Simulation summary

crystal & space group & method & remark & highest-frequency Γ mode without LO–TO splitting [cm^-1] \\
\hline
CsKH2 & R3m & DFT (r2SCAN) & without LO-TO splitting & 759 \\